Computed values

The (010) surface of Sr2ZnAsP (Cmc21) (ending in Sr over P) was studied in r2SCAN+rVV10, where its outer atoms move out from slab middle (Sr) equals -0.20 Å.
Within r²SCAN, the (130) surface of Pd3Te2 (Cmcm) (ending in Pd over Te) is found to have an outer atoms move out from slab middle (Pd) of -1.05 Å.
Within r2SCAN+rVV10, the (100) face of barium aluminum sulfide (Ba2Al2S5) (C2/c, monoclinic) (S-terminated, with S and Ba beneath) is found to have an outer atoms move out from slab middle (S) of 0.01 Å.
The (011) surface of CaPd5P2 (Immm) (ending in half a plane of Ca over Pd) was studied in r²SCAN, where its outer atoms move out from slab middle (Ca) equals -0.63 Å.